Simulation summary

gas-phase reaction of Pt(acac)2 with SiHCl₃ to form Pt(SiCl₃)(acac) and acetylacetone (Hacac), Hacac: acetylacetone (enol), acac: acetylacetonate by PBE0-D3(BJ)//ωB97X-D3(BJ) (remark: not checked against measurements; an atom bridges the metal and another atom in the product) => reaction enthalpy at 298 K 32.3 kJ/mol
ligand redistribution WH₃Br₂(g) + BH₃(g) → WH₄Br(g) + BH₂Br(g) by PW6B95-D3(BJ)//ωB97X-D3(BJ) (remark: not checked against measurements; strong spin-orbit coupling is left out) => reaction enthalpy at 298 K 71.5 kJ/mol